Calculated properties

Sr2OsN3 (space group Immm)
functional: r²SCAN
r2SCAN plasma frequency anisotropy ωp,max/ωp,mid: 6.5

Zr2HIBr5 (space group Pm)
functional: r²SCAN
r2SCAN plasma frequency anisotropy ωp,max/ωp,mid: 10.1

Cs2Au2Cl5 (space group P-1)
functional: r²SCAN
r2SCAN plasma frequency anisotropy ωp,max/ωp,mid: 12.1

Zr2HI3Br3 (space group Amm2)
functional: r²SCAN
r2SCAN plasma frequency anisotropy ωp,max/ωp,mid: 9.8

AuTe2Br (space group Cmcm)
functional: r²SCAN
r2SCAN plasma frequency anisotropy ωp,max/ωp,mid: 1.4